Computed values

PBE+D3(BJ) run on NbMoS2Se2 in P-6m2, +3% biaxial strain in the (0001) plane, other dimensions held finished: DOS near EF (about ±0.2 eV) = 0.519 states/eV per atom, strain energy = 23.72 meV atom⁻¹, average in-plane stress (tensile positive) = 6.331 GPa
PBEsol run on NbNiSi in F-43m, -2.25% biaxial strain in the (111) plane, other dimensions held finished: DOS near EF (about ±0.2 eV) = 0.886 states/eV per atom, Fermi velocity averaged over the Fermi surface = 3.252 10⁵ m/s, strain energy = 21.72 meV atom⁻¹, average in-plane stress (tensile positive) = -10.90 GPa
rev-vdW-DF2 run on L12 HfRh3, biaxially strained by -3.6% in the (001) plane, cell otherwise fixed finished: DOS near EF (about ±0.2 eV) = 0.813 states/eV per atom, Fermi velocity averaged over the Fermi surface = 4.656 10⁵ m/s, strain energy = 70.66 meV atom⁻¹, average in-plane stress (tensile positive) = -22.81 GPa
PBEsol run on Si5Ge3Sn2 in R3m, -0.75% biaxial strain in the (0001) plane finished: DOS near EF (about ±0.2 eV) = 0.070 states/eV per atom
SCAN run on tin (Sn) in P6_3/mmc, No. 194 (remark: doubtful) finished: DOS near EF (about ±0.2 eV) = 0.059 states/eV per atom
r²SCAN run on Sn2Si3CGe4 in Imm2, No. 44, (001) plane strained biaxially by +1% finished: DOS near EF (about ±0.2 eV) = 0.094 states/eV per atom, strain energy = 1.839 meV atom⁻¹, average in-plane stress (tensile positive) = 1.431 GPa
PBE run on MoRu in P-6m2, +1.6% biaxial strain in the (0001) plane, other dimensions held finished: DOS near EF (about ±0.2 eV) = 1.026 states/eV per atom, Fermi velocity averaged over the Fermi surface = 4.510 10⁵ m/s, strain energy = 15.00 meV atom⁻¹, average in-plane stress (tensile positive) = 9.425 GPa
PBEsol run on Si2CGe in Pmm2, No. 25, [100], [001] shear strain component = +6.75% finished: DOS near EF (about ±0.2 eV) = 0.160 states/eV per atom, Fermi velocity averaged over the Fermi surface = 4.953 10⁵ m/s, strain energy = 18.82 meV atom⁻¹, τ = 5.797 GPa